Calculated properties

compound; space group; case; functional; calculated band gap [eV]
B2 O6 Rb3 Y1; P-3m1; -; an optimally tuned hybrid with spin-orbit coupling; 6.0
B3 Bi1 Cd4 O10; Cm; -; HSE06; 3.6
Pd15 Se32 Tc1; P1; non-spin-polarized; r2SCAN; 0.0
Nb1 Ta6 W3; P2_1/m; -; r2SCAN; 0.0
Sr2Ag2Sn; C2/c; -; r2SCAN; 0.0
Mo7 Pt1 Se16; P1; -; HSE06; 0.7
In2 Mg2 Te5; P-3m1; -; G0W0 with spin-orbit coupling; 1.2
Zr4Sb3; I-43d; -; HSE06; 0.0